- lanthanum bismuth selenide La₆BiSe₈ (Fm3̄m): DFT-HSE06 (remark: without LO-TO splitting) highest Γ-point phonon frequency 182 1/cm